DFT results

Compound; Symmetry; Case; Method; Remark; Result
a-SiO2 with an OH site density of 4.1 sites/nm²; -; "bis(acetylacetonato)dicarbonylruthenium adsorbed on a full inhibitor layer of bis(dimethylamino)dimethylsilane (bound by SiMe2(NMe2)2 + H* → SiC4H12N* + C2H7N; 2.1 per nm²), 1.45 nm² cell"; optB88-vdW//r²SCAN+rVV10; "not checked against measurements; one patch of a glass that a learned potential made; the slab has a lower form"; adsorption energy of the intact molecule, negative when bound -1.10 eV
cubic In2O3; -; substitutional lithium on the indium site, on the In site with 6 O neighbours at a mean 2.19 Å, net spin 1 μB at charge +1 and 0 μB at charge 0; DFT-HSE06; the same atoms are lower as another defect; "mass-weighted displacement ΔQ between charge states +1 and 0 3.09 amu^½ Å; max. atomic displacement, +1/0 0.35 Å"
adsorbed Mo(NH3)Cl5 on β-phase Mo2N(001) with a mixed Mo–N termination; -; -; rev-vdW-DF2; some starts fell apart, so it may be short-lived; "d_min(Mo_ads-Mo_surf) 2.92 Å; minimum bond length from adsorbed-species chlorine to surface molybdenum 2.44 Å; r_max(Mo–Cl), adsorbate-internal bonds 2.55 Å; r(Mo–N) within the adsorbate 2.27 Å"
Sc solute at the (10-11)[1-210] symmetrical tilt grain boundary in hcp Ru; -; one solute atom per 0.66 nm²; RPBE; the same calculation in r2SCAN missed its lab check; minimum segregation energy over all sites, relative to a substitutional site in bulk Ru (negative if bound) -0.46 eV
amorphous InGaZnO4 with a low mass density of 5.53 g cm⁻³; -; O atom (bonded to 2 In and 1 Ga at 1.90 to 2.18 Å), defect-free, quenched sample 6; HSE06 on r²SCAN geometries; "such values missed their lab check; a learned potential made the glass"; ¹⁷O quadrupolar coupling constant C_Q 5.87 MHz
Si(100)-(2×1):H with H–Si–Si–H dimers; -; "C atom (in C10H24MoN3; bonded to 3 H and C; one of 6 alike) of the adsorbed product of the step Si-H* + Mo(NtBu)2(NMe2)2 → Si-Mo(NtBu)2(NMe2)* + HNMe2, coverage 0.85 per nm²"; r²SCAN on r²SCAN+rVV10 geometries; the product may have lower forms; "Q_Bader of C (ground state) 0.01 e; final-state Bader charge of C, including the core-hole charge -1.08 e; Bader electrons gained by the adsorbate upon core-hole creation (overestimates the charge transfer) 0.16; highest minus lowest initial-state C 1s core-level shift (CLS) among like atoms 0.30 eV"
Al; Fm-3m, cubic; Ti_Al + H_i defect complex, 108-site supercell, 3.42 Å apart, sharing 2 host neighbours, H beside 4 Al; DFT-r2SCAN; -; "relaxation volume difference ΔΩ_rel (pair minus sum of isolated defects) -0.1 Å^3; largest shift in position of any host atom 0.14 Å; Ti Bader charge 0.91 e; d_min(Ti-Al) 2.79 Å; off-centre shift of titanium relative to its lattice site 0.02 Å; H Bader charge -1.17 e"
Al in place of one Si atom 5.1 Å below the Si-terminated C49-TiSi2(021) surface; -; axes a < c < b; r²SCAN+rVV10 on rescaled rev-vdW-DF2 geometries; "the same calculation in rev-vdW-DF2 missed its lab check on pure metals; the real surface would probably be partly covered by its own adatoms"; formation energy of substitutional Al on the Si site (referenced to the elemental solids) 0.14 eV
YAl3N4; Cm, monoclinic; substitutional ruthenium on the yttrium site, an ordered alloy; DD-RSH-CAM; -; spectral width of the emission at T = 300 K (h⁺ capture, initial q = 0) 0.58 eV
clean (110) surface of molybdenum; -; "reaction MoO2Cl2 → MoO2Cl* + Cl* at a full inhibitor layer of diethyl sulfide (bound by Et2S → C2H5S* + C2H5*; 2.6 per nm²), less one molecule per cell,, 1.54 nm² cell, gas at 10 Pa"; transition-state theory on rev-vdW-DF2//r²SCAN+rVV10; "not checked against measurements; an upper limit; the reference layer relaxed to a lower form; with estimated vibrations"; "log10 of net reaction events per site per second at 250 °C, disregarding competing reactions 4.2; log10 of net reaction events per site per second at 400 °C, disregarding competing reactions 4.2; log10 of net reaction events per site per second at 550 °C, disregarding competing reactions 4.1"
reaction Co(tmeda)Cl2(g) + 3 SiH2Cl2(g) → CoSi2(s) + tmeda(g) + SiCl2(g) + 6 HCl(g); -; tmeda: tetramethylethylenediamine; ωB97M-V with measured sublimation enthalpies and rev-vdW-DF2's formation energy of the solid; this method missed its lab check; heat of reaction at 298 K (ΔH) 4.27 eV
amorphous ternary oxide containing indium and zinc in a mole ratio of 1 to 1; -; "O atom (bonded to 3 In and 1 Zn; 3.93 Å from the defect) at an O vacancy holding two H (charge 0; as two H on metals; the missing O was bonded to 4 In; nearest metals In at 2.1 Å, In at 2.2 Å, In at 2.2 Å, In at 2.3 Å and Zn at 3.5 Å)"; HSE06 on r²SCAN geometries; "such values missed their lab check; a learned potential made the glass"; ¹⁷O quadrupolar coupling constant C_Q 1.64 MHz
amorphous phase of In-Ga-Zn-O with 10:1:1 cation stoichiometry; -; "In atom (bonded to 4 O; 3.13 Å from the defect) at interstitial H (charge -1; as H on metal; nearest metals In at 1.8 Å, In at 2.7 Å, In at 2.7 Å, In at 3.1 Å and In at 3.1 Å)"; DFT-r2SCAN; "not checked against measurements; a learned potential made the glass; usually not the lowest form at this charge; without the cell's charged background, about 0.2 eV higher per unit of positive charge; with the core hole its sign may differ"; "initial-state chemical shift of the In 1s binding energy from its mean in the defect-free film 0.18 eV; defect-induced initial-state shift in the In 1s binding energy of the same atom -0.21 eV"
α-W; -; carbon in an interstitial position, in the lowest form on its migration path; RPBE; the same calculation in PBEsol missed its lab check; Ω_rel 8.4 Å^3
amorphous WO3 with 4.1 OH/nm² (model of the native oxide on W); -; "reaction [C2H3O2]* + MoO2Cl2 → Cl* + [C2H3O2]MoO2Cl at a full inhibitor layer of acetic acid (bound by AcOH + OH* → C2H3O2* + H2O; 3.4 per nm²), less one molecule per cell,, 1.46 nm² cell"; rev-vdW-DF2//r²SCAN+rVV10; "not checked against measurements; one patch of a glass that a learned potential made"; "reaction energy to the adsorbed products, relative to the separated reactants -0.61 eV; energy of the separated products relative to the separated reactants -0.02 eV"
gaseous BF(OH2)⁺; -; doublet, cation of: aquafluoroboron; ωB97X-D3(BJ); -; "vibrational zero-point energy 0.832 eV; ω_min (harmonic) 348 cm-1; highest normal-mode frequency (harmonic) 3718 cm-1"
dissociative electron capture by gaseous InClI to give InI + Cl⁻; -; -; ωB97M-V//ωB97X-D3(BJ); not checked against measurements; thermochemical threshold Eth(0 K) -1.54 eV
Ru2Si; Pnma; Si on Ru's site paired with one Ru vacancy; RPBE + transition-state theory with r²SCAN vibrations; "the same calculation in r2SCAN missed its lab check on diffusion in compounds; a lower path may exist"; base-10 logarithm of the a-axis defect diffusivity in cm²/s at 300 °C -14.5
am-Ga2O3; -; "Ga atom (bonded to 4 O; 3.45 Å from the defect) at an O vacancy holding one H (charge -1; as H on metal; the missing O was bonded to 3 Ga; nearest metals Ga at 1.5 Å, Ga at 1.7 Å, Ga at 2.2 Å, Ga at 2.9 Å and Ga at 3.4 Å)"; DFT-r2SCAN; "not checked against measurements; a learned potential made the glass; metals trap two of the electrons, and in HSE06 such forms are almost never as stable as charge +1; includes a lasting rearrangement of the glass; without the cell's charged background, about 0.2 eV higher per unit of positive charge; with the core hole its sign may differ"; "initial-state chemical shift of the Ga 1s binding energy from its mean in the defect-free film -0.22 eV; defect-induced initial-state shift in the Ga 1s binding energy of the same atom -0.35 eV"
Cu; Fm-3m; A step (close-packed, with a square microfacet) on the (111) surface, unreconstructed, one layer high; r²SCAN+rVV10 on rescaled PBEsol geometries; "not checked against measurements; not resolved from the numerical error"; step-step interaction coefficient A (energy per unit length A/w², terrace width w) -11 meV Å
silicon–hydrogen bond cleavage in SiH3-H by HF under aqueous conditions; -; 3 further explicit waters, etchant at 1 mol/L, associative path; LC-ωPBE-D3(BJ)/SMD//B3LYP-D4; this method missed its lab check; "Δ‡G at 25 °C (greatest increase from the reactants or any preceding local minimum) 83.2 kJ mol⁻¹; log₁₀(k_TST/s⁻¹) per bond (25 °C, [etchant] = 1 M) -1.8"
gas-phase dissociative ionization e⁻ + GeCl3(SMe) → GeCl2(SMe) + Cl⁺ + 2 e⁻; -; -; ωB97M-V//ωB97X-D3(BJ); not checked against measurements; thermochemical threshold Eth(0 K) 16.78 eV
Ir; Fm-3m, cubic; B-steps, running along a close-packed direction with triangular microfacets, on the (111) surface, unreconstructed, one layer high, from the vicinal (553) surface with terraces 10.2 Å wide; r²SCAN+rVV10 on rescaled PBEsol geometries; this method missed its lab check; "step energy per repeat unit along the edge 648 meV; step energy per unit length 238.0 meV/Å"
Cu(iPr-amd) adsorbed on Al-terminated θ-CuAl2(001) precovered with 3.8 CH3 per nm²; -; 1.83 nm² cell, iPr-amd: N,N'-diisopropylacetamidinate; optB88-vdW//rev-vdW-DF2; "the same calculation in rev-vdW-DF2 missed its lab check on clean surfaces; the surface itself rearranges; the layer rearranges into a lower form than its reference; the search may have missed a lower arrangement of the layer"; "energy of adsorption (negative = exothermic) -4.73 eV; change in adsorbate binding energy from the clean surface (positive = weakened, negative = strengthened) -0.30 eV"